Relaxed structures from a DFT study of F on C's site at the threading edge (a-type) dislocation in SiC (P63mc)

They can include metastable forms and reference structures, such as a clean host or a free molecule. Learned potentials proposed many of the starting structures, and made any amorphous part.

The defect in the perfect supercell (C239FSi240, charge +1), relaxed in r2SCAN:
480
Lattice="15.3883 -15.992 0 15.3883 15.992 0 0 0 10.0766" pbc="T T T"
Si 7.693 -7.997 0.001
Si 6.152 -5.335 0.004
Si 9.229 -5.327 0
Si 21.549 -5.327 0
Si 24.625 -5.335 0.004
Si 4.612 -2.671 0.005
Si 7.688 -2.666 0.001
Si 10.767 -2.664 0
Si 13.848 -2.662 0
Si 16.929 -2.663 0
Si 20.01 -2.664 0
Si 23.089 -2.666 0.001
Si 26.165 -2.671 0.005
Si 3.058 -0.005 0.001
Si 6.144 -0.003 0.002
Si 9.225 -0.002 0.001
Si 12.306 -0.002 0.001
Si 15.389 -0.002 0.001
Si 18.471 -0.002 0.001
Si 21.552 -0.002 0.001
Si 24.633 -0.003 0.002
Si 27.719 -0.005 0.001
Si 7.689 2.662 0
Si 10.768 2.66 0.002
Si 13.848 2.659 0.002
Si 16.929 2.659 0.002
Si 20.009 2.66 0.002
Si 23.088 2.662 0
Si 9.231 5.326 0.001
Si 12.309 5.321 0.003
Si 15.389 5.319 0.004
Si 18.468 5.321 0.003
Si 21.546 5.326 0.001
Si 7.696 7.995 0.001
Si 10.772 7.988 0.004
Si 13.849 7.981 0.006
Si 16.928 7.981 0.006
Si 20.005 7.988 0.004
Si 12.312 10.65 0.009
Si 15.389 10.642 0.013
Si 18.465 10.65 0.009
Si 13.843 13.319 0.018
Si 16.934 13.319 0.018
F 15.389 -15.295 1.374
C 13.828 -13.255 1.87
C 16.949 -13.255 1.87
C 12.297 -10.632 1.878
C 15.389 -10.631 1.878
C 18.48 -10.632 1.878
C 7.693 -7.998 1.889
C 10.765 -7.984 1.885
C 13.846 -7.98 1.883
C 16.931 -7.98 1.883
C 20.012 -7.984 1.885
C 6.15 -5.334 1.892
C 9.227 -5.326 1.889
C 12.306 -5.323 1.887
C 15.389 -5.322 1.886
C 18.471 -5.323 1.887
C 21.55 -5.326 1.889
C 24.627 -5.334 1.892
C 4.599 -2.673 1.893
C 7.682 -2.665 1.89
C 10.764 -2.663 1.889
C 13.847 -2.662 1.888
C 16.93 -2.662 1.888
C 20.013 -2.663 1.889
C 23.095 -2.666 1.89
C 26.178 -2.673 1.893
C 2.962 -0.014 1.897
C 6.117 -0.004 1.89
C 9.216 -0.002 1.89
C 12.303 -0.002 1.889
C 15.389 -0.002 1.889
C 18.474 -0.002 1.889
C 21.562 -0.003 1.89
C 24.66 -0.004 1.89
C 27.816 -0.014 1.897
C 4.597 2.66 1.885
C 7.682 2.66 1.889
C 10.764 2.659 1.89
C 13.847 2.658 1.891
C 16.93 2.658 1.891
C 20.013 2.659 1.89
C 23.095 2.66 1.889
C 26.18 2.66 1.885
C 6.152 5.329 1.887
C 9.229 5.324 1.89
C 12.307 5.319 1.891
C 15.389 5.318 1.892
C 18.47 5.319 1.891
C 21.549 5.324 1.89
C 24.625 5.329 1.887
C 7.695 7.994 1.889
C 10.77 7.983 1.892
C 13.847 7.975 1.894
C 16.93 7.975 1.894
C 20.008 7.983 1.892
C 12.308 10.635 1.897
C 15.389 10.617 1.899
C 18.469 10.635 1.897
C 13.853 13.255 1.9
C 16.924 13.255 1.9
Si 15.389 -13.935 2.523
Si 13.831 -11.483 2.51
Si 16.947 -11.483 2.51
Si 9.233 -8.882 2.519
Si 12.303 -8.859 2.515
Si 15.388 -8.855 2.513
Si 18.474 -8.859 2.515
Si 21.544 -8.882 2.519
Si 7.692 -6.22 2.521
Si 10.767 -6.209 2.518
Si 13.847 -6.204 2.517
Si 16.93 -6.204 2.517
Si 20.01 -6.209 2.518
Si 23.085 -6.22 2.521
Si 6.149 -3.557 2.523
Si 9.226 -3.551 2.521
Si 21.551 -3.551 2.521
Si 24.628 -3.557 2.523
Si 12.307 -3.547 2.519
Si 15.389 -3.546 2.519
Si 18.47 -3.547 2.519
Si 4.569 -0.897 2.52
Si 7.674 -0.891 2.521
Si 10.762 -0.888 2.52
Si 13.847 -0.887 2.52
Si 16.93 -0.887 2.52
Si 20.015 -0.888 2.521
Si 23.103 -0.891 2.521
Si 26.209 -0.897 2.52
Si 3.057 1.774 2.52
Si 6.142 1.774 2.518
Si 9.225 1.773 2.521
Si 12.306 1.773 2.521
Si 15.389 1.773 2.521
Si 18.471 1.773 2.521
Si 21.552 1.773 2.521
Si 24.635 1.774 2.518
Si 27.72 1.774 2.52
Si 4.615 4.446 2.516
Si 7.69 4.438 2.52
Si 10.768 4.434 2.522
Si 13.848 4.433 2.523
Si 16.929 4.433 2.523
Si 20.009 4.434 2.522
Si 23.087 4.438 2.52
Si 26.162 4.446 2.516
Si 9.23 7.099 2.522
Si 12.307 7.092 2.524
Si 15.389 7.09 2.525
Si 18.47 7.092 2.524
Si 21.547 7.099 2.522
Si 13.845 9.743 2.529
Si 16.932 9.743 2.529
Si 10.768 9.756 2.526
Si 20.009 9.756 2.526
Si 12.305 12.402 2.532
Si 15.389 12.372 2.532
Si 18.472 12.402 2.532
Si 1.452 -1.022 2.615
Si 29.325 -1.023 2.615
C 15.389 -14.225 4.359
C 13.85 -11.534 4.401
C 16.927 -11.534 4.401
C 9.234 -8.884 4.413
C 12.31 -8.874 4.409
C 15.389 -8.87 4.407
C 18.467 -8.874 4.409
C 21.543 -8.884 4.413
C 7.692 -6.221 4.416
C 10.769 -6.213 4.413
C 13.848 -6.21 4.411
C 16.929 -6.21 4.411
C 20.008 -6.213 4.413
C 23.085 -6.221 4.416
C 6.149 -3.557 4.418
C 9.227 -3.552 4.415
C 21.55 -3.552 4.415
C 24.628 -3.558 4.418
C 12.307 -3.549 4.414
C 15.389 -3.548 4.413
C 18.47 -3.549 4.414
C 4.607 -0.896 4.411
C 7.684 -0.89 4.415
C 10.765 -0.888 4.415
C 13.847 -0.887 4.415
C 16.93 -0.887 4.415
C 20.012 -0.888 4.415
C 23.093 -0.89 4.415
C 26.17 -0.896 4.411
C 3.072 1.77 4.409
C 6.148 1.774 4.412
C 9.226 1.774 4.415
C 12.307 1.774 4.416
C 15.388 1.774 4.416
C 18.47 1.774 4.416
C 21.55 1.774 4.415
C 24.629 1.774 4.412
C 27.705 1.77 4.409
C 4.612 4.443 4.411
C 7.69 4.439 4.414
C 10.768 4.437 4.416
C 13.848 4.436 4.417
C 16.929 4.436 4.417
C 20.009 4.437 4.416
C 23.087 4.439 4.414
C 26.165 4.443 4.411
C 9.231 7.102 4.416
C 12.309 7.098 4.419
C 15.389 7.096 4.42
C 18.468 7.098 4.419
C 21.546 7.102 4.416
C 10.772 9.763 4.42
C 13.849 9.757 4.423
C 16.928 9.757 4.423
C 20.005 9.763 4.42
C 12.313 12.421 4.426
C 15.389 12.416 4.429
C 18.464 12.421 4.427
C 1.546 -0.921 4.474
C 29.231 -0.921 4.475
Si 13.836 -13.312 5.015
Si 16.941 -13.312 5.015
Si 12.306 -10.647 5.032
Si 15.388 -10.642 5.03
Si 18.471 -10.647 5.032
Si 7.693 -7.998 5.039
Si 10.768 -7.988 5.036
Si 13.848 -7.982 5.034
Si 16.929 -7.983 5.034
Si 20.009 -7.988 5.036
Si 6.153 -5.336 5.042
Si 9.229 -5.328 5.039
Si 12.308 -5.323 5.037
Si 15.389 -5.322 5.036
Si 18.469 -5.323 5.037
Si 21.548 -5.328 5.039
Si 24.624 -5.336 5.042
Si 4.613 -2.674 5.043
Si 7.689 -2.667 5.04
Si 10.768 -2.663 5.039
Si 13.848 -2.661 5.038
Si 16.929 -2.662 5.038
Si 20.01 -2.663 5.039
Si 23.088 -2.667 5.04
Si 26.164 -2.674 5.043
Si 3.087 -0.01 5.041
Si 6.149 -0.003 5.037
Si 9.227 -0.001 5.039
Si 12.307 -0.001 5.039
Si 15.389 -0.001 5.039
Si 18.47 -0.001 5.039
Si 21.55 -0.001 5.039
Si 24.628 -0.003 5.037
Si 27.69 -0.01 5.041
Si 4.617 2.666 5.034
Si 7.691 2.663 5.038
Si 10.768 2.661 5.04
Si 13.848 2.66 5.04
Si 16.929 2.66 5.04
Si 20.009 2.661 5.04
Si 23.086 2.663 5.038
Si 26.16 2.666 5.034
Si 6.156 5.332 5.036
Si 9.231 5.326 5.04
Si 12.309 5.321 5.042
Si 15.389 5.32 5.042
Si 18.468 5.321 5.042
Si 21.546 5.326 5.04
Si 24.621 5.332 5.036
Si 7.696 7.994 5.039
Si 10.771 7.986 5.043
Si 13.849 7.979 5.045
Si 16.928 7.979 5.045
Si 20.006 7.986 5.043
Si 12.31 10.642 5.048
Si 18.467 10.643 5.048
Si 15.389 15.971 5.032
Si 15.389 10.636 5.051
Si 13.849 13.291 5.069
Si 16.928 13.291 5.069
C 15.389 -15.976 6.927
C 13.851 -13.308 6.896
C 16.926 -13.308 6.896
C 12.31 -10.649 6.919
C 15.389 -10.647 6.916
C 18.467 -10.649 6.919
C 7.693 -7.997 6.928
C 10.77 -7.989 6.924
C 13.849 -7.986 6.922
C 16.928 -7.986 6.922
C 20.008 -7.99 6.924
C 6.152 -5.333 6.93
C 9.229 -5.328 6.927
C 12.308 -5.325 6.925
C 15.389 -5.324 6.925
C 18.469 -5.325 6.925
C 21.548 -5.328 6.927
C 24.625 -5.333 6.93
C 4.61 -2.669 6.932
C 7.688 -2.666 6.929
C 10.767 -2.664 6.927
C 13.848 -2.663 6.926
C 16.929 -2.663 6.926
C 20.01 -2.664 6.927
C 23.089 -2.666 6.929
C 26.167 -2.669 6.932
C 3.086 -0.003 6.92
C 6.148 -0.002 6.928
C 9.227 -0.002 6.928
C 12.307 -0.002 6.928
C 15.389 -0.002 6.928
C 18.47 -0.002 6.928
C 21.55 -0.002 6.928
C 24.629 -0.002 6.928
C 27.691 -0.003 6.92
C 4.613 2.665 6.923
C 7.689 2.663 6.927
C 10.768 2.661 6.928
C 13.848 2.66 6.929
C 16.929 2.66 6.929
C 20.009 2.661 6.928
C 23.088 2.663 6.927
C 26.164 2.665 6.923
C 6.154 5.331 6.925
C 9.231 5.326 6.928
C 12.309 5.323 6.93
C 15.389 5.322 6.931
C 18.468 5.323 6.93
C 21.546 5.326 6.928
C 24.623 5.331 6.925
C 7.696 7.995 6.928
C 10.772 7.989 6.931
C 13.849 7.985 6.933
C 16.928 7.985 6.933
C 20.005 7.989 6.931
C 15.389 10.648 6.939
C 12.314 10.652 6.937
C 18.463 10.652 6.937
C 13.854 13.314 6.953
C 16.923 13.314 6.953
Si 12.303 -12.422 7.541
Si 15.388 -12.419 7.534
Si 18.474 -12.422 7.541
Si 13.847 -9.758 7.55
Si 16.93 -9.758 7.55
Si 1.568 0.913 7.503
Si 29.209 0.913 7.503
Si 10.767 -9.763 7.553
Si 20.01 -9.763 7.553
Si 9.229 -7.104 7.557
Si 12.307 -7.099 7.555
Si 15.388 -7.097 7.554
Si 18.47 -7.099 7.555
Si 21.548 -7.104 7.557
Si 4.614 -4.449 7.564
Si 7.69 -4.443 7.56
Si 10.768 -4.439 7.558
Si 13.848 -4.437 7.557
Si 16.929 -4.437 7.557
Si 20.009 -4.439 7.558
Si 23.087 -4.443 7.56
Si 26.163 -4.449 7.564
Si 3.078 -1.782 7.564
Si 6.152 -1.779 7.561
Si 9.229 -1.778 7.559
Si 12.308 -1.777 7.558
Si 15.389 -1.776 7.558
Si 18.469 -1.777 7.558
Si 21.549 -1.778 7.559
Si 24.626 -1.779 7.561
Si 27.699 -1.782 7.564
Si 4.617 0.889 7.561
Si 7.69 0.886 7.559
Si 10.768 0.885 7.559
Si 13.848 0.884 7.559
Si 16.929 0.884 7.559
Si 20.009 0.885 7.559
Si 23.087 0.886 7.559
Si 26.16 0.889 7.561
Si 9.231 3.55 7.559
Si 12.309 3.546 7.56
Si 15.389 3.545 7.561
Si 18.468 3.546 7.56
Si 21.546 3.55 7.559
Si 6.156 3.556 7.556
Si 24.621 3.556 7.556
Si 7.696 6.218 7.558
Si 10.772 6.212 7.561
Si 13.849 6.207 7.562
Si 16.928 6.207 7.562
Si 20.005 6.212 7.561
Si 23.081 6.218 7.558
Si 9.235 8.88 7.561
Si 12.312 8.872 7.565
Si 15.389 8.867 7.566
Si 18.465 8.872 7.565
Si 21.542 8.88 7.561
Si 13.852 11.531 7.575
Si 16.925 11.531 7.575
Si 15.389 14.209 7.551
C 12.305 -12.418 9.436
C 15.389 -12.418 9.433
C 18.472 -12.418 9.436
C 10.767 -9.763 9.447
C 13.847 -9.759 9.444
C 16.93 -9.759 9.444
C 20.01 -9.763 9.447
C 12.307 -7.1 9.449
C 15.388 -7.099 9.448
C 18.47 -7.1 9.449
C 1.568 0.93 9.386
C 29.21 0.93 9.386
C 9.228 -7.104 9.451
C 21.549 -7.104 9.451
C 4.61 -4.446 9.458
C 7.687 -4.442 9.454
C 10.767 -4.44 9.452
C 13.848 -4.439 9.451
C 16.929 -4.439 9.451
C 20.01 -4.44 9.452
C 23.09 -4.442 9.454
C 26.167 -4.446 9.458
C 3.068 -1.777 9.46
C 6.145 -1.779 9.456
C 9.225 -1.778 9.454
C 12.306 -1.778 9.453
C 15.389 -1.778 9.453
C 18.471 -1.778 9.453
C 21.552 -1.778 9.454
C 24.632 -1.779 9.456
C 27.709 -1.777 9.46
C 4.599 0.886 9.461
C 7.682 0.885 9.454
C 10.764 0.884 9.454
C 13.847 0.883 9.454
C 16.93 0.883 9.454
C 20.012 0.884 9.454
C 23.095 0.885 9.454
C 26.178 0.886 9.461
C 9.228 3.549 9.454
C 12.308 3.546 9.455
C 15.389 3.545 9.455
C 18.47 3.546 9.455
C 21.549 3.549 9.454
C 6.15 3.553 9.451
C 24.627 3.553 9.451
C 7.694 6.218 9.453
C 10.771 6.212 9.455
C 13.849 6.208 9.457
C 16.928 6.208 9.457
C 20.006 6.212 9.455
C 23.083 6.218 9.453
C 9.236 8.882 9.455
C 12.314 8.877 9.459
C 15.389 8.871 9.46
C 18.463 8.877 9.459
C 21.541 8.882 9.455
C 13.857 11.546 9.467
C 16.92 11.546 9.467
C 15.389 14.253 9.49
Si 15.389 -15.908 9.765
Si 13.839 -13.282 10.043
Si 16.938 -13.282 10.043
Si 12.304 -10.639 10.065
Si 15.389 -10.634 10.064
Si 18.473 -10.639 10.065
Si 10.767 -7.986 10.073
Si 13.847 -7.98 10.071
Si 16.93 -7.98 10.071
Si 20.01 -7.986 10.073
Si 12.308 -5.323 10.075
Si 15.389 -5.322 10.074
Si 18.469 -5.323 10.075
Si 4.613 2.668 10.073
Si 26.164 2.668 10.073
Si 6.156 5.333 10.074
Si 24.621 5.333 10.074

The defect in the perfect supercell (C239FSi240, charge +1), relaxed in r2SCAN:
480
Lattice="15.3883 -15.992 0 15.3883 15.992 0 0 0 10.0766" pbc="T T T"
Si 7.694 -7.995 -0.001
Si 6.157 -5.332 0.004
Si 9.232 -5.327 -0.001
Si 21.544 -5.327 -0.001
Si 24.62 -5.333 0.004
Si 4.62 -2.667 0.006
Si 7.695 -2.665 0.002
Si 10.772 -2.663 -0.001
Si 20.005 -2.663 -0.001
Si 23.081 -2.664 0.002
Si 26.156 -2.667 0.006
Si 9.232 0.001 0
Si 12.31 0 0
Si 15.388 0 0
Si 18.466 0 0
Si 21.544 0.001 0
Si 10.771 2.664 0.001
Si 13.849 2.663 0.002
Si 16.927 2.663 0.002
Si 20.005 2.664 0.001
Si 9.232 5.33 0
Si 12.31 5.327 0.003
Si 15.388 5.326 0.004
Si 18.466 5.327 0.003
Si 21.544 5.33 0
Si 7.694 7.997 -0.001
Si 10.771 7.992 0.004
Si 13.849 7.989 0.008
Si 16.927 7.989 0.008
Si 20.006 7.992 0.004
Si 12.309 10.657 0.009
Si 15.388 10.656 0.016
Si 18.467 10.657 0.01
Si 13.845 13.341 0.019
Si 16.931 13.341 0.019
C 13.814 -13.271 1.844
C 16.963 -13.271 1.844
C 12.302 -10.64 1.873
C 15.388 -10.644 1.867
C 18.474 -10.64 1.873
C 7.694 -7.997 1.888
C 10.768 -7.986 1.882
C 13.848 -7.985 1.878
C 16.929 -7.985 1.878
C 20.009 -7.986 1.882
C 6.156 -5.335 1.894
C 9.231 -5.327 1.888
C 12.309 -5.325 1.884
C 15.388 -5.324 1.883
C 18.467 -5.325 1.884
C 21.546 -5.327 1.888
C 24.621 -5.335 1.894
C 4.618 -2.674 1.898
C 7.693 -2.665 1.891
C 10.77 -2.663 1.888
C 13.849 -2.662 1.886
C 16.928 -2.662 1.886
C 20.006 -2.663 1.888
C 23.083 -2.664 1.891
C 26.159 -2.674 1.898
C 3.027 -0.007 1.888
C 6.144 0.001 1.887
C 9.227 0.001 1.889
C 12.308 0.001 1.888
C 15.388 0.001 1.888
C 18.468 0.001 1.888
C 21.549 0.001 1.888
C 24.632 0.001 1.887
C 27.749 -0.007 1.888
C 4.61 2.664 1.879
C 7.69 2.664 1.886
C 10.769 2.664 1.889
C 13.848 2.663 1.89
C 16.928 2.663 1.89
C 20.007 2.664 1.889
C 23.086 2.664 1.886
C 26.167 2.664 1.879
C 6.154 5.331 1.883
C 9.23 5.327 1.889
C 12.309 5.325 1.892
C 15.388 5.325 1.893
C 18.467 5.325 1.892
C 21.546 5.327 1.889
C 24.622 5.331 1.883
C 7.694 7.995 1.888
C 10.768 7.985 1.893
C 13.849 7.985 1.897
C 16.928 7.985 1.897
C 20.009 7.985 1.893
C 12.301 10.63 1.899
C 15.388 10.64 1.906
C 18.476 10.63 1.899
C 13.816 13.257 1.913
C 16.96 13.256 1.913
Si 15.389 -14.129 2.338
F 15.389 15.251 2.354
Si 13.842 -11.513 2.499
Si 16.934 -11.513 2.499
Si 9.235 -8.882 2.516
Si 12.307 -8.868 2.509
Si 15.388 -8.868 2.506
Si 18.47 -8.868 2.509
Si 21.542 -8.882 2.516
Si 7.698 -6.221 2.521
Si 10.771 -6.212 2.516
Si 13.849 -6.21 2.513
Si 16.927 -6.21 2.513
Si 20.005 -6.212 2.516
Si 23.079 -6.221 2.521
Si 6.165 -3.56 2.526
Si 9.235 -3.552 2.521
Si 21.541 -3.552 2.52
Si 24.611 -3.56 2.526
Si 12.311 -3.549 2.518
Si 15.388 -3.549 2.517
Si 18.466 -3.549 2.518
Si 4.627 -0.899 2.526
Si 7.693 -0.89 2.522
Si 10.77 -0.887 2.52
Si 13.849 -0.887 2.519
Si 16.927 -0.887 2.519
Si 20.006 -0.887 2.52
Si 23.083 -0.889 2.522
Si 26.149 -0.899 2.526
Si 3.069 1.791 2.513
Si 6.153 1.781 2.517
Si 9.231 1.777 2.52
Si 12.309 1.776 2.521
Si 15.388 1.776 2.521
Si 18.467 1.776 2.521
Si 21.545 1.777 2.52
Si 24.624 1.781 2.517
Si 27.708 1.791 2.513
Si 4.614 4.449 2.51
Si 7.692 4.442 2.517
Si 10.77 4.439 2.521
Si 13.849 4.437 2.523
Si 16.928 4.437 2.523
Si 20.007 4.439 2.521
Si 23.085 4.442 2.517
Si 26.162 4.449 2.51
Si 9.228 7.101 2.522
Si 12.308 7.098 2.526
Si 15.388 7.096 2.527
Si 18.469 7.098 2.526
Si 21.548 7.101 2.522
Si 10.76 9.753 2.528
Si 13.845 9.751 2.534
Si 16.931 9.751 2.534
Si 20.016 9.753 2.528
Si 12.277 12.38 2.538
Si 18.5 12.38 2.538
Si 1.725 -1.071 2.647
Si 29.051 -1.071 2.647
Si 15.388 12.393 2.552
C 15.388 -14.254 4.303
C 13.851 -11.546 4.389
C 16.925 -11.546 4.389
C 9.234 -8.883 4.41
C 12.311 -8.879 4.403
C 15.388 -8.878 4.401
C 18.465 -8.879 4.403
C 21.542 -8.883 4.41
C 7.695 -6.22 4.416
C 10.772 -6.215 4.411
C 13.849 -6.213 4.407
C 16.927 -6.213 4.407
C 20.005 -6.215 4.411
C 23.081 -6.22 4.416
C 6.157 -3.557 4.42
C 9.233 -3.552 4.415
C 12.31 -3.55 4.412
C 18.466 -3.55 4.412
C 21.544 -3.552 4.415
C 24.619 -3.557 4.42
C 15.388 -3.549 4.411
C 4.621 -0.893 4.417
C 7.694 -0.889 4.416
C 10.771 -0.887 4.414
C 13.849 -0.886 4.413
C 16.928 -0.886 4.413
C 20.006 -0.887 4.414
C 23.082 -0.889 4.415
C 26.155 -0.893 4.417
C 3.079 1.771 4.402
C 6.154 1.776 4.41
C 9.231 1.777 4.414
C 12.31 1.777 4.415
C 15.388 1.777 4.415
C 18.467 1.777 4.415
C 21.545 1.777 4.414
C 24.622 1.776 4.41
C 27.698 1.771 4.402
C 4.614 4.444 4.405
C 7.692 4.442 4.412
C 10.77 4.441 4.416
C 13.849 4.44 4.418
C 16.928 4.44 4.418
C 20.006 4.441 4.416
C 23.084 4.442 4.412
C 26.162 4.444 4.405
C 9.231 7.105 4.416
C 12.309 7.103 4.42
C 15.388 7.103 4.422
C 18.467 7.103 4.42
C 21.546 7.105 4.416
C 10.769 9.765 4.423
C 13.848 9.766 4.428
C 16.928 9.766 4.428
C 20.008 9.765 4.423
C 12.306 12.422 4.435
C 15.388 12.431 4.444
C 18.471 12.423 4.435
C 1.572 -0.916 4.464
C 29.204 -0.916 4.464
Si 13.857 -13.33 4.987
Si 16.92 -13.33 4.987
Si 12.311 -10.655 5.023
Si 15.388 -10.653 5.019
Si 18.465 -10.655 5.023
Si 7.696 -7.997 5.038
Si 10.772 -7.991 5.032
Si 13.849 -7.988 5.028
Si 16.927 -7.988 5.028
Si 20.004 -7.991 5.032
Si 6.159 -5.335 5.044
Si 9.234 -5.329 5.038
Si 12.311 -5.326 5.034
Si 15.388 -5.325 5.033
Si 18.466 -5.326 5.034
Si 21.542 -5.329 5.038
Si 24.618 -5.336 5.044
Si 7.697 -2.666 5.042
Si 10.773 -2.663 5.038
Si 13.85 -2.662 5.036
Si 16.927 -2.662 5.036
Si 20.004 -2.663 5.038
Si 23.079 -2.666 5.041
Si 26.153 -2.673 5.05
Si 6.163 0.003 5.04
Si 9.235 0.001 5.039
Si 12.311 0.001 5.038
Si 15.388 0.001 5.038
Si 18.465 0.001 5.038
Si 21.541 0.001 5.039
Si 24.613 0.002 5.04
Si 4.62 2.67 5.029
Si 7.695 2.667 5.036
Si 10.772 2.664 5.039
Si 13.849 2.663 5.04
Si 16.927 2.663 5.04
Si 20.005 2.664 5.039
Si 23.081 2.667 5.036
Si 26.157 2.67 5.029
Si 6.155 5.333 5.033
Si 9.232 5.328 5.039
Si 12.31 5.326 5.042
Si 15.388 5.324 5.043
Si 18.467 5.326 5.042
Si 21.545 5.328 5.039
Si 24.622 5.333 5.033
Si 7.693 7.995 5.038
Si 10.769 7.988 5.044
Si 13.849 7.985 5.048
Si 16.928 7.985 5.048
Si 20.007 7.988 5.044
Si 15.388 15.987 5.021
Si 4.624 -2.673 5.05
Si 3.104 0.006 5.06
Si 27.672 0.006 5.06
Si 12.306 10.644 5.056
Si 15.388 10.644 5.059
Si 18.471 10.644 5.056
Si 13.843 13.295 5.088
Si 16.934 13.295 5.088
C 15.388 -15.98 6.911
C 13.855 -13.318 6.883
C 16.921 -13.318 6.883
C 12.31 -10.652 6.909
C 15.388 -10.652 6.907
C 18.466 -10.652 6.909
C 7.694 -7.995 6.926
C 10.771 -7.99 6.92
C 13.849 -7.988 6.916
C 16.927 -7.988 6.916
C 20.006 -7.99 6.92
C 6.154 -5.331 6.932
C 9.232 -5.328 6.926
C 12.31 -5.326 6.923
C 15.388 -5.325 6.921
C 18.467 -5.326 6.923
C 21.545 -5.328 6.926
C 24.622 -5.331 6.932
C 4.616 -2.665 6.937
C 7.693 -2.664 6.93
C 10.771 -2.663 6.926
C 13.849 -2.662 6.925
C 16.927 -2.662 6.925
C 20.006 -2.663 6.926
C 23.084 -2.664 6.929
C 26.161 -2.665 6.936
C 3.086 0.002 6.933
C 6.155 0.001 6.929
C 9.232 0.001 6.927
C 12.31 0.001 6.927
C 15.388 0.001 6.927
C 18.467 0.001 6.927
C 21.544 0.001 6.927
C 24.622 0.001 6.929
C 27.69 0.002 6.933
C 4.617 2.667 6.917
C 7.693 2.666 6.925
C 10.771 2.665 6.928
C 13.849 2.664 6.929
C 16.927 2.664 6.929
C 20.006 2.665 6.927
C 23.083 2.666 6.925
C 26.159 2.667 6.917
C 6.155 5.333 6.921
C 9.233 5.33 6.927
C 12.31 5.328 6.93
C 15.388 5.328 6.932
C 18.466 5.328 6.93
C 21.544 5.33 6.927
C 24.621 5.333 6.921
C 7.695 7.997 6.926
C 10.772 7.994 6.932
C 13.85 7.992 6.936
C 16.927 7.992 6.936
C 20.004 7.994 6.933
C 12.313 10.659 6.943
C 15.388 10.658 6.946
C 18.463 10.659 6.943
C 13.855 13.328 6.969
C 16.921 13.328 6.969
Si 12.307 -12.425 7.528
Si 15.388 -12.426 7.526
Si 18.469 -12.425 7.528
Si 10.77 -9.765 7.548
Si 13.849 -9.762 7.542
Si 16.928 -9.763 7.542
Si 20.007 -9.765 7.548
Si 15.388 -7.1 7.549
Si 1.548 0.909 7.524
Si 29.228 0.909 7.524
Si 9.232 -7.104 7.556
Si 12.31 -7.101 7.551
Si 18.467 -7.101 7.551
Si 21.545 -7.104 7.556
Si 4.618 -4.445 7.567
Si 7.694 -4.441 7.56
Si 10.771 -4.439 7.556
Si 13.849 -4.438 7.554
Si 16.927 -4.438 7.554
Si 20.005 -4.439 7.556
Si 23.082 -4.441 7.56
Si 26.159 -4.445 7.567
Si 3.083 -1.776 7.571
Si 6.158 -1.776 7.562
Si 9.234 -1.775 7.559
Si 12.311 -1.775 7.557
Si 15.388 -1.775 7.557
Si 18.466 -1.775 7.557
Si 21.542 -1.775 7.559
Si 24.618 -1.776 7.562
Si 27.693 -1.776 7.57
Si 4.622 0.896 7.561
Si 7.697 0.891 7.558
Si 10.773 0.889 7.559
Si 13.85 0.888 7.559
Si 16.927 0.888 7.559
Si 20.004 0.889 7.558
Si 23.08 0.891 7.558
Si 26.154 0.896 7.561
Si 6.157 3.558 7.552
Si 9.234 3.554 7.558
Si 12.311 3.551 7.56
Si 15.388 3.55 7.561
Si 18.466 3.551 7.56
Si 21.543 3.554 7.558
Si 24.619 3.558 7.552
Si 7.695 6.22 7.556
Si 10.772 6.216 7.561
Si 13.849 6.213 7.564
Si 16.927 6.213 7.564
Si 20.005 6.216 7.561
Si 23.082 6.22 7.556
Si 9.233 8.883 7.561
Si 12.311 8.878 7.567
Si 15.388 8.876 7.57
Si 18.466 8.878 7.567
Si 21.544 8.883 7.561
Si 13.851 11.543 7.583
Si 16.925 11.543 7.583
Si 15.388 14.243 7.598
C 12.295 -12.411 9.421
C 15.388 -12.423 9.425
C 18.481 -12.411 9.421
C 10.766 -9.761 9.442
C 13.847 -9.761 9.437
C 16.929 -9.761 9.437
C 20.011 -9.761 9.442
C 9.229 -7.102 9.45
C 12.308 -7.101 9.445
C 15.388 -7.1 9.444
C 18.468 -7.101 9.445
C 21.547 -7.102 9.45
C 13.848 -4.438 9.449
C 16.928 -4.438 9.449
C 1.572 0.94 9.409
C 29.205 0.94 9.408
C 6.156 3.557 9.447
C 24.62 3.557 9.447
C 4.613 -4.442 9.462
C 7.691 -4.44 9.455
C 10.769 -4.439 9.451
C 20.007 -4.439 9.451
C 23.086 -4.44 9.455
C 26.163 -4.441 9.462
C 3.077 -1.771 9.465
C 6.153 -1.775 9.457
C 9.231 -1.775 9.453
C 12.309 -1.775 9.452
C 15.388 -1.775 9.451
C 18.467 -1.775 9.452
C 21.546 -1.775 9.453
C 24.624 -1.775 9.457
C 27.699 -1.771 9.464
C 4.613 0.893 9.458
C 7.691 0.889 9.453
C 10.77 0.888 9.453
C 13.849 0.888 9.453
C 16.928 0.888 9.453
C 20.007 0.888 9.453
C 23.085 0.89 9.453
C 26.163 0.893 9.458
C 9.232 3.553 9.452
C 12.31 3.552 9.454
C 15.388 3.551 9.455
C 18.466 3.552 9.454
C 21.544 3.554 9.452
C 7.696 6.221 9.451
C 10.772 6.217 9.455
C 13.85 6.216 9.458
C 16.927 6.216 9.458
C 20.004 6.218 9.455
C 23.081 6.221 9.45
C 9.235 8.885 9.456
C 12.313 8.883 9.461
C 15.388 8.883 9.465
C 18.463 8.883 9.461
C 21.541 8.885 9.456
C 13.856 11.56 9.475
C 16.921 11.56 9.475
C 15.388 14.3 9.54
Si 15.388 -15.799 10.049
Si 13.824 -13.279 10.036
Si 16.953 -13.279 10.036
Si 12.303 -10.64 10.06
Si 15.388 -10.642 10.055
Si 18.473 -10.64 10.06
Si 10.769 -7.986 10.07
Si 13.849 -7.985 10.066
Si 16.928 -7.985 10.066
Si 20.008 -7.986 10.07
Si 12.31 -5.325 10.072
Si 15.388 -5.324 10.071
Si 18.466 -5.325 10.072
Si 13.849 -2.662 10.074
Si 16.927 -2.662 10.074
Si 3.07 0.007 10.06
Si 6.155 0.002 10.075
Si 24.621 0.002 10.074
Si 27.706 0.008 10.06
Si 4.617 2.676 10.066
Si 7.694 2.667 10.074
Si 23.082 2.668 10.074
Si 26.159 2.676 10.066
Si 6.156 5.336 10.07
Si 24.62 5.336 10.07
